Simulation summary

A surface Ta atom (bonded to 5 N, and to F of the adsorbate; 0.6 Å below the adsorbate-free surface's top heavy atom; one of 4 alike) beside intact adsorbed MoF6 on clean, distorted cubic TaN(100) surface (surface coverage 0.65 nm⁻²) was studied in r2SCAN+rVV10 (remark: the thin slab distorts; the surface is metastable, as it has a lower form; at best metastable, as a reacted form is lower), where its min. Ta-N bond distance equals 2.17 Å, its largest bonded Ta–N distance equals 2.31 Å and its Ta–F bond length to the adsorbate equals 2.06 Å.